Computed values

cotunnite-type BaCl2; r2SCAN+rVV10; bulk modulus 36 GPa; vs experimental value: bulk modulus 47.2 GPa